{"compound": "amorphous ternary oxide containing indium and zinc in a mole ratio of 1 to 2", "system": "O atom (bonded to 1 In and 3 Zn; 2.61 Å from the defect) at an O vacancy holding one H (charge +1; as H on metal; the missing O was bonded to 1 In and 3 Zn; nearest metals Zn at 1.9 Å, Zn at 2.0 Å, In at 2.3 Å, Zn at 2.6 Å and Zn at 3.4 Å)", "method": "DFT (r2SCAN)", "remark": "not checked against measurements; a learned potential made the glass; without the cell's charged background, about 0.2 eV higher per unit of positive charge; with the core hole its sign may differ", "initial-state O 1s binding energy relative to the average for oxygen in the defect-free film [eV]": 0.12, "change in the atom's initial-state O 1s binding energy on introducing the defect [eV]": 0.12}
{"compound": "amorphous In-Ga-Zn-O (In:Ga:Zn = 2:3:1)", "system": "O atom (bonded to 1 In, 1 Ga and 1 Zn; 2.58 Å from the defect) at an O vacancy holding one H (charge -1; as H on metal; the missing O was bonded to 1 In, 2 Ga and 1 Zn; nearest metals Zn at 1.6 Å, Ga at 2.0 Å, Ga at 2.1 Å, In at 2.5 Å and Ga at 2.9 Å)", "method": "DFT (r2SCAN)", "remark": "not checked against measurements; a learned potential made the glass; it may ionize in a larger cell; metals trap two of the electrons, and in HSE06 such forms are almost never as stable as charge +1; without the cell's charged background, about 0.2 eV higher per unit of positive charge; with the core hole its sign may differ", "initial-state O 1s binding energy relative to the average for oxygen in the defect-free film [eV]": -0.09, "change in the atom's initial-state O 1s binding energy on introducing the defect [eV]": 0.23}